TiWPt2Si2 (P21/m) by DFT (r2SCAN) -> mass per unit volume 12.79 g/cm3, ⟨d_NN⟩ 2.423 Å, cell length a 6.305 Å, b lattice parameter 3.841 Å, length of lattice vector c 7.269 Å, β angle of the conventional unit cell 90.39 °
In2Si5 (R-3m) by DFT (r2SCAN) -> mass per unit volume 4.536 g/cm3, ⟨d_NN⟩ 2.677 Å, cell length a 4.190 Å, length of lattice vector c 26.73 Å, average of the 14 shortest interatomic distances from the Si site 3.013 Å